DFT results

LaYSc2O6 in P4/mmm, #123 | SevenNet-0 (machine-learned potential) | volume 13 Å³/atom
Li3FeN2 in Ibam, #72 | PBEsol | magnetic moment 0.1 μB/atom
CrFeCl4 in Cm, #8, cell parameters taken from CrFeBr4 | vdW-DF2 | magnetic moment 1.3 μB/atom
PtNiGe2 in Pmn21, #31, uniaxially strained by +3% along [001] | PBEsol | density of states at the Fermi level 0.379 states/eV per atom
NiHgGe4 in P4/mmm, at 6 GPa | LDA | calculated band gap 0.0 eV
Ge2Al2S5 in P-3m1 | rVV10 | density of states within about 0.2 eV of the Fermi level 0.018 states/eV per atom
PtCuAsS2 in Cmc21, -2.4% uniaxial strain along [010] | optB88-vdW (remark: doubtful) | density of states within about 0.2 eV of the Fermi level 0.087 states/eV per atom
WO3 in Pbca | LDA | formation energy -2.5 eV/atom [experiment: WO3 (P21/c): formation enthalpy -201.45 kcal/mol (298 K, yellow form)]